Within DFT (r2SCAN), Sc4CuZn2Ga [R-3m] (remark: metallic, and in good metals electrons carry most of the heat) is found to have a K/G of 1.77, a longitudinal sound velocity of 5.46 km s⁻¹, a transverse acoustic velocity of 3.10 km s⁻¹, a vm of 3.45 km s⁻¹, a θ_Debye of 390 K and a lower limit of lattice thermal conductivity of 0.94 W/(m K).
CsSr2Cr2F11 [I4/mmm] was studied in r2SCAN+U, where its K/G equals 2.96, its longitudinal sound velocity equals 4.15 km s⁻¹, its transverse acoustic velocity equals 2.00 km s⁻¹, its vm equals 2.25 km s⁻¹, its θ_Debye equals 267 K and its lower limit of lattice thermal conductivity equals 0.72 W/(m K).
Within DFT (r2SCAN), LuCo2Ge2 [I4/mmm] (remark: metallic, and in good metals electrons carry most of the heat) is found to have a K/G of 1.47, a longitudinal sound velocity of 4.85 km s⁻¹, a transverse acoustic velocity of 2.90 km s⁻¹, a vm of 3.21 km s⁻¹, a θ_Debye of 386 K and a lower limit of lattice thermal conductivity of 0.97 W/(m K).
Within DFT (r2SCAN), SrZnO2 [P3_121] is found to have a K/G of 3.12, a longitudinal sound velocity of 5.38 km s⁻¹, a transverse acoustic velocity of 2.55 km s⁻¹, a vm of 2.87 km s⁻¹, a θ_Debye of 345 K and a lower limit of lattice thermal conductivity of 0.95 W/(m K).
Within DFT (r2SCAN), SrCaSn2O6 [Pmc2_1] is found to have a K/G of 1.88, a longitudinal sound velocity of 6.84 km s⁻¹, a transverse acoustic velocity of 3.81 km s⁻¹, a vm of 4.24 km s⁻¹, a θ_Debye of 540 K and a lower limit of lattice thermal conductivity of 1.5 W/(m K).
Within DFT (r2SCAN), LaNiAuSn2 [P4/nmm] (remark: metallic, and in good metals electrons carry most of the heat) is found to have a K/G of 2.72, a longitudinal sound velocity of 3.89 km s⁻¹, a transverse acoustic velocity of 1.93 km s⁻¹, a vm of 2.17 km s⁻¹, a θ_Debye of 231 K and a lower limit of lattice thermal conductivity of 0.55 W/(m K).
Within DFT (r2SCAN), TiRh2Au [P4/mmm] (remark: metallic, and in good metals electrons carry most of the heat) is found to have a K/G of 2.00, a longitudinal sound velocity of 5.41 km s⁻¹, a transverse acoustic velocity of 2.97 km s⁻¹, a vm of 3.31 km s⁻¹, a θ_Debye of 401 K and a lower limit of lattice thermal conductivity of 1.0 W/(m K).
Within DFT (r2SCAN), Sc2ZrB6 [P6/mmm] (remark: metallic, and in good metals electrons carry most of the heat) is found to have a K/G of 0.98, a longitudinal sound velocity of 10.6 km s⁻¹, a transverse acoustic velocity of 6.96 km s⁻¹, a vm of 7.62 km s⁻¹, a θ_Debye of 1049 K and a lower limit of lattice thermal conductivity of 2.9 W/(m K).
Heusler Pd2MnGe [Fm-3m] was studied in DFT (r2SCAN) (remark: metallic, and in good metals electrons carry most of the heat), where its K/G equals 6.43, its longitudinal sound velocity equals 4.33 km s⁻¹, its transverse acoustic velocity equals 1.56 km s⁻¹, its vm equals 1.77 km s⁻¹, its θ_Debye equals 214 K and its lower limit of lattice thermal conductivity equals 0.69 W/(m K).
Within r2SCAN+rVV10, RbKAgBi [Amm2] is found to have a K/G of 2.32, a longitudinal sound velocity of 2.38 km s⁻¹, a transverse acoustic velocity of 1.24 km s⁻¹, a vm of 1.39 km s⁻¹, a θ_Debye of 125 K and a lower limit of lattice thermal conductivity of 0.25 W/(m K).
Ba3In2Al3 [P6_3/mmc] was studied in DFT (r2SCAN) (remark: metallic, and in good metals electrons carry most of the heat), where its K/G equals 1.62, its longitudinal sound velocity equals 3.62 km s⁻¹, its transverse acoustic velocity equals 2.11 km s⁻¹, its vm equals 2.34 km s⁻¹, its θ_Debye equals 222 K and its lower limit of lattice thermal conductivity equals 0.44 W/(m K).
CoGe2 [I4/mcm] was studied in DFT (r2SCAN) (remark: metallic, and in good metals electrons carry most of the heat), where its K/G equals 1.79, its longitudinal sound velocity equals 5.51 km s⁻¹, its transverse acoustic velocity equals 3.12 km s⁻¹, its vm equals 3.46 km s⁻¹, its θ_Debye equals 431 K and its lower limit of lattice thermal conductivity equals 1.1 W/(m K).
Within r2SCAN+rVV10, Tl3NbSe4 [I-43m] is found to have a K/G of 3.43, a longitudinal sound velocity of 2.27 km s⁻¹, a transverse acoustic velocity of 1.04 km s⁻¹, a vm of 1.17 km s⁻¹, a θ_Debye of 112 K and a lower limit of lattice thermal conductivity of 0.25 W/(m K).
Within r2SCAN+rVV10, Ba2PrInSe5 [Cmc2_1] is found to have a K/G of 1.82, a longitudinal sound velocity of 3.49 km s⁻¹, a transverse acoustic velocity of 1.96 km s⁻¹, a vm of 2.18 km s⁻¹, a θ_Debye of 208 K and a lower limit of lattice thermal conductivity of 0.42 W/(m K).
Within DFT (r2SCAN), MgRhAg [P3m1] (remark: metallic, and in good metals electrons carry most of the heat) is found to have a K/G of 3.02, a longitudinal sound velocity of 4.58 km s⁻¹, a transverse acoustic velocity of 2.19 km s⁻¹, a vm of 2.47 km s⁻¹, a θ_Debye of 293 K and a lower limit of lattice thermal conductivity of 0.80 W/(m K).
PtCuAl [C2/m] was studied in DFT (r2SCAN) (remark: metallic, and in good metals electrons carry most of the heat), where its K/G equals 3.52, its longitudinal sound velocity equals 4.64 km s⁻¹, its transverse acoustic velocity equals 2.11 km s⁻¹, its vm equals 2.38 km s⁻¹, its θ_Debye equals 297 K and its lower limit of lattice thermal conductivity equals 0.87 W/(m K).